DFT results

When a freestanding HfO2 membrane with (111) faces and 6 cation layers, derived from the polar oIII polymorph (Pca2_1) (polar c axis, bare surfaces) is calculated with r2SCAN on r2SCAN+rVV10 geometries (remark: not checked against measurements), the polymorph energy of the bulk from which the slab was cut, measured from the monoclinic (P21/c) bulk is 61.7 meV per cation and the vacuum level step across the film (positive-polarization side minus negative-polarization side) is -2.72 eV. When an unsupported (101) nanosheet comprising 2 cationic layers of t-ZrO2 (P42/nmc) (4 O removed from each face of the 45 Å² slab cell with 2 F added for each one, indexed using cell edges of 3.6, 3.6 and 5.2 Å) is calculated with r2SCAN on r2SCAN+rVV10 geometries (remark: not checked against measurements), the polymorph energy of the bulk from which the slab was cut, measured from the monoclinic (P21/c) bulk is 79.8 meV per cation.